{"compound": "MgZn2N2", "space_group": "P-3m1", "system": "(10-11) surface, 10.2 Å film", "method": "HSEsol", "E_vac − E_CBM [eV]": 3.06}
{"compound": "3R-tungsten disulfide", "system": "isolated sheet, 2 layers", "method": "rev-vdW-DF2", "remark": "doubtful", "E_vac − E_CBM [eV]": 4.15}
{"compound": "Mn2ZrWO8(010)", "space_group": "Cmmm, No. 65", "system": "10.5 Å film", "method": "HSE", "remark": "not the ground state", "E_vac − E_CBM [eV]": 5.21}
{"compound": "ordered Rb0.5Na0.5HgBr3(11-20)", "space_group": "R-3, No. 148", "system": "7.1 Å film", "method": "r²SCAN", "remark": "doubtful: the cells may differ in a second way, such as a distortion that only some of them made, so their differences needn't come from the stated change", "E_vac − E_CBM [eV]": 3.92}